Q: What does DFT (r2SCAN) give for an ordered alloy with Fe substituting for 1 of 8 Al atoms in AlN (space group P6₃mc) (hexagonal wurtzite, P3m1-symmetric Al₇FeN₈ cell with no net charge, shear deformation in the (101̄0)[1̄21̄0] system, otherwise stress-free)?
A: The magnetic moment (per 16-atom cell, at 17.5% shear strain) is 5 μB, the magnetic moment (per 16-atom cell, at 21% shear strain) is 5 μB, the magnetic moment (per 16-atom cell, at 22.9% shear strain) is 5 μB, the magnetic moment (per 16-atom cell, at 24.5% shear strain) is 5 μB, the magnetic moment (per 16-atom cell, at 26.2% shear strain) is 5 μB and the magnetic moment (per 16-atom cell, at 28% shear strain) is 5 μB.